{"compound": "La3Rh8Pt", "space_group": "R-3m", "method": "r²SCAN", "bandwidth of hyperbolic dispersion [eV]": 0.00, "mean imaginary part of the interband dielectric function from 800 to 2500 nm": 50}
{"compound": "Na3Y2US6", "space_group": "#12", "method": "r²SCAN", "average net Bader charge per Na atom [e]": 0.87, "average net Bader charge per Y atom [e]": 2.02, "average net Bader charge per U atom [e]": 1.94, "average net Bader charge per S atom [e]": -1.43}